{"compound": "isolated I⁰–Pt⁰ atom pair", "system": "lowest-lying state found, classical elastic scattering, repulsive part of the interaction, vs. relative kinetic energy", "method": "scalar-relativistic PBE0", "remark": "not checked against measurements", "elastic momentum-transfer cross section Q_m at 100 eV [Å²]": 5.72, "elastic momentum-transfer cross section Q_m at 300 eV [Å²]": 3.84, "elastic momentum-transfer cross section Q_m at 1000 eV [Å²]": 2.24, "elastic momentum-transfer cross section Q_m at 3000 eV [Å²]": 1.26}
{"compound": "isolated Mg⁰–V⁰ atom pair", "system": "lowest-lying state found, classical elastic scattering, repulsive part of the interaction, vs. relative kinetic energy", "method": "scalar-relativistic r²SCAN", "remark": "not checked against measurements", "elastic momentum-transfer cross section Q_m at 100 eV [Å²]": 3.03, "elastic momentum-transfer cross section Q_m at 300 eV [Å²]": 1.64, "elastic momentum-transfer cross section Q_m at 1000 eV [Å²]": 0.730, "elastic momentum-transfer cross section Q_m at 3000 eV [Å²]": 0.327}
{"compound": "isolated H⁰–O⁰ atom pair", "system": "lowest-lying state found, classical elastic scattering, repulsive part of the interaction, vs. relative kinetic energy", "method": "scalar-relativistic MP2", "remark": "not checked against measurements", "elastic momentum-transfer cross section Q_m at 100 eV [Å²]": 0.374, "elastic momentum-transfer cross section Q_m at 300 eV [Å²]": 0.151, "elastic momentum-transfer cross section Q_m at 1000 eV [Å²]": 0.0382}
{"compound": "isolated As⁰–Nb⁰ atom pair", "system": "lowest-lying state found, classical elastic scattering, repulsive part of the interaction, vs. relative kinetic energy", "method": "scalar-relativistic r²SCAN", "remark": "not checked against measurements", "elastic momentum-transfer cross section Q_m at 100 eV [Å²]": 4.50, "elastic momentum-transfer cross section Q_m at 300 eV [Å²]": 2.78, "elastic momentum-transfer cross section Q_m at 1000 eV [Å²]": 1.48, "elastic momentum-transfer cross section Q_m at 3000 eV [Å²]": 0.797}
{"compound": "isolated Xe⁰–Xe⁰ atom pair", "system": "lowest-lying state found, classical elastic scattering, repulsive part of the interaction, vs. relative kinetic energy", "method": "scalar-relativistic ωB97M-V", "remark": "the same calculation in r2SCAN missed its lab check on noble gases' repulsion below 80 eV", "elastic momentum-transfer cross section Q_m at 100 eV [Å²]": 7.09, "elastic momentum-transfer cross section Q_m at 300 eV [Å²]": 4.16, "elastic momentum-transfer cross section Q_m at 1000 eV [Å²]": 2.22, "elastic momentum-transfer cross section Q_m at 3000 eV [Å²]": 1.16}
{"compound": "isolated Lu⁰–Os⁰ atom pair", "system": "lowest-lying state found, classical elastic scattering, repulsive part of the interaction, vs. relative kinetic energy", "method": "scalar-relativistic r²SCAN", "remark": "not checked against measurements", "elastic momentum-transfer cross section Q_m at 100 eV [Å²]": 4.92, "elastic momentum-transfer cross section Q_m at 300 eV [Å²]": 3.40, "elastic momentum-transfer cross section Q_m at 1000 eV [Å²]": 2.10, "elastic momentum-transfer cross section Q_m at 3000 eV [Å²]": 1.25}
{"compound": "isolated Y⁰–La⁰ atom pair", "system": "lowest-lying state found, classical elastic scattering, repulsive part of the interaction, vs. relative kinetic energy", "method": "scalar-relativistic LDA", "remark": "not checked against measurements", "elastic momentum-transfer cross section Q_m at 100 eV [Å²]": 5.58, "elastic momentum-transfer cross section Q_m at 300 eV [Å²]": 3.51, "elastic momentum-transfer cross section Q_m at 1000 eV [Å²]": 1.90, "elastic momentum-transfer cross section Q_m at 3000 eV [Å²]": 1.02}
{"compound": "isolated V⁰–Os⁰ atom pair", "system": "lowest-lying state found, classical elastic scattering, repulsive part of the interaction, vs. relative kinetic energy", "method": "scalar-relativistic MP2", "remark": "not checked against measurements; far from CCSD(T), as second order isn't enough", "elastic momentum-transfer cross section Q_m at 100 eV [Å²]": 3.81, "elastic momentum-transfer cross section Q_m at 300 eV [Å²]": 2.58, "elastic momentum-transfer cross section Q_m at 1000 eV [Å²]": 1.52, "elastic momentum-transfer cross section Q_m at 3000 eV [Å²]": 0.829}